| Crystal | Symmetry | Functional | Result |
|---|---|---|---|
| CuO₈Rb₆Si₂ | P1̄, triclinic | r²SCAN+U | field gradient Vzz (Cu) -3.43 ×10²¹ V/m²; field gradient's asymmetry (Cu) 0.66; quadrupole coupling size (Cu) 18.2 MHz; highest NQR line (Cu) 9.77 MHz; field gradient Vzz (Si) 2.71 ×10²¹ V/m²; field gradient's asymmetry (Si) 0.36 |
| Cu₂Pt₉Rh | P4/mmm, tetragonal | r²SCAN | states at the Fermi level 0.91 per eV per atom |
| BiCa₂EuNa₃Sb₂ | Amm2, orthorhombic | r²SCAN+rVV10 | hole mass (along a) 3.0 m_e |
| CuF₆Nb | Fm3̄m, cubic | r²SCAN | mean Bader basin volume (Cu) 11.5 Å³; mean Bader basin volume (Nb) 8.8 Å³; mean Bader basin volume (F) 16.0 Å³ |